Formula & Space group & Functional & Result \\
\hline
monoclinic SrYb(CN$_2$)Br$_2$ & Cm, no. 8 & r2SCAN & electron mass (along b) 0.37 m_e; electron mass (along [101]) 0.43 m_e; electron mass (at 16° from [10−1]) 0.63 m_e \\
orthorhombic CsSrCrF$_6$ & Imma, no. 74 & r2SCAN+U & electron mass (along a) 0.83 m_e; electron mass (along c) 32 m_e \\
rhombohedral FeSc$_7$Cl$_{12}$ & R-3, no. 148 & r2SCAN & electron mass (along c) 6.2 m_e \\
AgAuBr2F3 & P-1 & r2SCAN & electron mass (at 12° from a) 0.23 m_e; electron mass (at 5° from [1−1−1]) 2.7 m_e; electron mass (at 2° from [01−1]) 14 m_e \\
CdSmB5O10 & P21/c, no. 14 & r2SCAN & electron mass (at 11° from c) 0.63 m_e; electron mass (along b) 0.72 m_e; electron mass (at 11° from the normal to the bc plane) 0.86 m_e \\
trigonal TlScCr$_2$O$_8$ & P-3m1, no. 164 & r2SCAN & electron mass (in the ab plane) 1.4 m_e; electron mass (along c) 25 m_e \\
triclinic C$_6$H$_{11}$N$_3$O$_6$ & P-1, no. 2 & r2SCAN+rVV10 & electron mass (at 5° from the normal to the ab plane) 4.8 m_e; electron mass (at 6° from b) 11 m_e \\
C28H16Cu2FeN12 & P-1 & r2SCAN+rVV10 & electron mass (at 11° from the normal to the ab plane) 4.4 m_e; electron mass (at 11° from a) 26 m_e \\
LiCeYS4 & Imma & r2SCAN+rVV10 & electron mass (along b) 24 m_e \\
tetragonal RbNa$_2$SbO$_4$ & I-42m, no. 121 & r2SCAN & electron mass (in the ab plane) 0.49 m_e; electron mass (along c) 0.45 m_e \\
monoclinic Np$_2$BrF$_6$ & C2/m, no. 12 & r2SCAN & electron mass (at 5° from the normal to the bc plane) 1.6 m_e; electron mass (along b) 11 m_e \\
SrY2GeN4 & Cmcm & r2SCAN & electron mass (along a) 0.23 m_e; electron mass (along b) 0.59 m_e; electron mass (along c) 1.1 m_e \\
monoclinic SbP$_4$O$_{12}$ & C2/c, no. 15 & r2SCAN & electron mass (at 14° from the normal to the ab plane) 9.2 m_e; electron mass (at 14° from a) 21 m_e; electron mass (along b) 30 m_e \\
tetragonal MnSnGeO$_6$ & P4$_2$nm, no. 102 & r2SCAN+U & electron mass (in the ab plane) 0.55 m_e \\
hexagonal Zn$_2$Mn$_3$O$_8$ & P6$_3$mc, no. 186 & r2SCAN+U & electron mass (in the ab plane) 1.2 m_e; electron mass (along c) 1.2 m_e \\
monoclinic Cs$_2$Ce$_2$NpS$_6$ & C2/m, no. 12 & r2SCAN+rVV10 & electron mass (along b) 10 m_e; electron mass (at 4° from a) 26 m_e \\
Cs2RbBi2Br9 & P321 & r2SCAN+rVV10 & electron mass (in the ab plane) 0.39 m_e; electron mass (along c) 0.83 m_e \\
monoclinic RbAgBiBr$_6$ & C2, no. 5 & r2SCAN+rVV10 & electron mass (along b) 7.5 m_e; electron mass (along [101]) 11 m_e; electron mass (at 3° from [10−1]) 32 m_e \\
Y2Cr2O7 & I41/a & r2SCAN+U & electron mass (in the ab plane) 2.9 m_e; electron mass (along c) 5.2 m_e \\
CrV3(PO4)6 & R3 & r2SCAN+U & electron mass (in the ab plane) 8.7 m_e; electron mass (along c) 8.6 m_e \\
tetragonal Mg$_2$SnSiP$_4$ & I-4, no. 82 & r2SCAN & electron mass (in the ab plane) 0.65 m_e; electron mass (along c) 0.49 m_e \\
monoclinic La$_2$BiRhO$_6$ & P2$_1$/c, no. 14 & r2SCAN & electron mass (along a) 0.45 m_e; electron mass (along b) 0.67 m_e; electron mass (normal to the ab plane) 29 m_e \\
triclinic La$_2$MgMoO$_6$ & P-1, no. 2 & r2SCAN+U & electron mass (at 2° from c) 1.7 m_e; electron mass (along b) 2.8 m_e \\
tetragonal AgAlGeTe$_4$ & I-4, no. 82 & r2SCAN+rVV10 & electron mass (in the ab plane) 0.48 m_e; electron mass (along c) 0.32 m_e \\
monoclinic Tl$_3$Tm$_2$BiTe$_6$ & C2/m, no. 12 & r2SCAN+rVV10 & electron mass (along [10−1]) 0.11 m_e; electron mass (along b) 0.51 m_e; electron mass (at 6° from [101]) 0.55 m_e \\
monoclinic Ti(PO$_4$)F & C2/c, no. 15 & r2SCAN & electron mass (at 6° from c) 1.9 m_e; electron mass (at 6° from the normal to the bc plane) 2.2 m_e; electron mass (along b) 12 m_e \\
orthorhombic RbCuSb$_2$Se$_4$·H$_2$O & Pnma, no. 62 & r2SCAN & electron mass (along b) 0.13 m_e; electron mass (along c) 0.30 m_e; electron mass (along a) 0.52 m_e \\
NaGdRe4O16·4H2O & #118 & r2SCAN & electron mass (along c) 35 m_e \\
orthorhombic LiAgHgBr$_4$ & Imma, no. 74 & r2SCAN+rVV10 & electron mass (along a) 0.26 m_e; electron mass (along c) 0.27 m_e; electron mass (along b) 0.28 m_e \\
C12H8MnN2Se3Sn & P-1 & r2SCAN+rVV10 & electron mass (at 3° from [111]) 4.2 m_e; electron mass (at 14° from c) 20 m_e \\
monoclinic KTaOBr$_4$ & C2, no. 5 & r2SCAN+rVV10 & electron mass (at 2° from c) 0.70 m_e; electron mass (along b) 5.1 m_e; electron mass (at 2° from the normal to the bc plane) 36 m_e \\
monoclinic CsLiSO$_3$·2H$_2$O & Cm, no. 8 & r2SCAN & electron mass (at 3° from c) 0.59 m_e; electron mass (along b) 1.6 m_e; electron mass (at 3° from the normal to the bc plane) 5.2 m_e \\